Calculated properties

formula, space group, theory, bulk elastic modulus [GPa]
Sc3ZrO6, P21/m, DFT (PBEsol), 200
Hf4Pt4Zn3Cd, P-1, PET-OMat-S (machine-learned potential), 152
MgHfZn2, Fm-3m, DFT (PBEsol), 93
Zr3VTe8, R-3m, rVV10, 28